DFT results

Crystal, Space group, System, Functional, Conduction band minimum below the vacuum level [eV]
delafossite AgO2Sc (01-15) surface, R-3m, "a half layer of Ag termination above O, from the bulk band edges", HSE, 2.06